Calculated properties

Formula	Case	Functional	Remark	Result
β-Si3N4(0001) with 6.0 NH2 and 6.0 NH per nm²	reaction N-H* + N-SiH(NMe2)2* → (N)2SiH(NMe2)* + HNMe2 (later ligand exchange; following N-H* + SiH(NMe2)3 → N-SiH(NMe2)2* + HNMe2; the grafted Si is bonded to one NH of the surface), 1.50 nm² cell	RPBE//r2SCAN+rVV10	not checked against measurements	energy of reaction to the separated products, best of the sites examined 0.57 eV
unpassivated RuAl(110) surface	etch step Cl2(g) → 2 Cl (each on 1 Al and 2 Ru) (Cl2 breaking its Cl-Cl bond), 1.00 nm² supercell	RPBE//r2SCAN+rVV10	not checked against measurements; its electronic state is in doubt; r2SCAN+rVV10's magnetism here may be an artefact	energy of reaction, separated reactants to product -3.50 eV
the reaction Ir(CH2CHCH2)(CO)* → Ir(CO)* + CH2CHCH2* on Ir(211)	-	r2SCAN+rVV10//rev-vdW-DF2	this method puts whole depositions too far uphill	ΔE of reaction with adsorbates at infinite separation -0.48 eV
amorphous SiN:H containing 20 at.% hydrogen (modeled as Si$_{44}$N$_{62}$H$_{26}$)	reaction Si-N + HBr → Si-Br + H-N of one molecule with one Si-N bond, at one 1.79 Å bond picked for a low product and as typical, with the attacked Si bonded to 1 H and 3 N, and the leaving N to 1 H and 2 Si at angles of 109° and 136° to the bond	PBE0-D3(BJ) on r2SCAN+rVV10 geometries	the same calculation in r2SCAN+rVV10 missed its lab check on reaction energies; the glass is a bond-switching model; the molecule falls apart with no barrier; includes a lasting rearrangement of the glass	ΔE$_{r}$ with respect to the isolated gas molecule and the empty glass host (exothermic if < 0) -1.52 eV
the reaction Al(C2H5)3* + TaF5* → Al(C2H5)3F* + TaF4* on Al-terminated Al3Ta(110)	-	rev-vdW-DF2	this method puts whole depositions too far uphill	ΔE of reaction with adsorbates at infinite separation -0.20 eV
formation of EtCp_ads and H_ads from EtCpH_ads on the Mo(110) slab	EtCpH: 1-ethylcyclopentadiene	RPBE//rev-vdW-DF2	not checked against measurements	ΔE of reaction with adsorbates at infinite separation -0.82 eV
clean (110) facet of W	reaction PhCOOH → C7H5O2* + H* (by O-H scission; PhCOOH = benzoic acid), surface cell area 1.13 nm²	r2SCAN+rVV10	not checked against measurements	reaction energy before product desorption, relative to the separated reactants, with the surface annealed -5.74 eV
otherwise bare Si(001)-2×1 surface with a full top layer of As atoms	reaction 2 As (top layer) → As2(g) + a dimer vacancy (desorption of a group V dimer) at the two atoms of one dimer (bare As and bare As), 2.36 nm² supercell	RPBE//r2SCAN+rVV10	not checked against measurements; for the first to leave a perfect terrace; its electronic state is in doubt	ΔE$_{rxn}$ (separated products) 5.42 eV
a-TiO$_{2}$ slab with 4.1 surface OH per nm²	reaction O-[C6H11]* + MoCl5 → O-MoCl4* + [C6H11]Cl at a full inhibitor layer of 3-hexyne (bound by hexyne + H* → C6H11*; 2.7 per nm²), less one molecule per cell,, surface cell area 1.46 nm²	optB88-vdW//r2SCAN+rVV10	not checked against measurements; one patch of a glass that a learned potential made	E(adsorbed products) − E(separated reactants) -1.58 eV
Si(111) covered by 1 ML F (one per top Si atom)	etch step (*Si)3SiF + FNO(g) → (*Si)2SiF2 + *Si(NO) (FNO breaking the Si-Si back bond), 1.15 nm² supercell	HSE06-D3(BJ)//r2SCAN+rVV10	not checked against measurements; other bonds change too	energy of reaction, separated reactants to product -2.60 eV
hydroxylated wurtzite ZnO(0001) with 5.6 bridging OH/nm²	reaction O-H* + AlCl3 → O-AlCl2* + HCl (first ligand exchange), 1.08 nm² supercell	ωB97M-V//r2SCAN+rVV10	not checked against measurements; the polar slab has an unscreened field	ΔE$_{rxn}$ from the separated reactants to the separated products -2.23 eV; reaction energy for the lowest-energy site found, between separated reactants and separated products -2.30 eV; reaction energy excluding product desorption (separated reactants to adsorbed products) -2.63 eV; energy required to desorb the gaseous product 0.40 eV
reaction MoH* → Mo* + H* on Mo/N-terminated β-Mo2N(001)	-	RPBE//rev-vdW-DF2	this method puts whole depositions too far uphill	ΔE of reaction with adsorbates at infinite separation 0.26 eV